DFT results

With ωB97M(2)//PBE0-D3(BJ), we obtain for the gas-phase reaction SiBr(CH3)3 → C2H6 + SiBrCH3 (remark: not checked against measurements) a Δ_rH(298 K) of 243.9 kJ/mol. With r2SCAN-D4//ωB97X-D3(BJ), we obtain for the gas-phase reaction Hf(CH3O)(MeCp)2(CH3) + cyclo[NHSiH2NHSiH2] → Hf(cyclo[NSiH2NHSiH2])(CH3O)(MeCp)(CH3) + MeCpH (second reactant: a molecular model of a silazane ring of two Si; surface modeled: silicon nitride; MeCpH: 1-methylcyclopentadiene) (remark: not checked against measurements; a structure keeps a stray imaginary mode) a Δ_rH(298 K) of 33.7 kJ/mol.